First-principles data

α-cristobalite SiO2(101) with 4.9 single silanols per nm², etch step (*O)3Si(SH) + HCl(g) → (*O)2SiCl(SH) + *OH (HCl breaking the Si-O back bond), 1.63 nm² cell / r2SCAN+rVV10 (remark: charges from the smooth valence density) / Bader charge of the reacting O atom at the transition state: -1.52 e / Bader charge of the reacting Si atom at the transition state: 3.00 e / Bader charge of the reacting Cl atom at the transition state: -0.72 e / Bader charge of the reacting H atom at the transition state: 0.68 e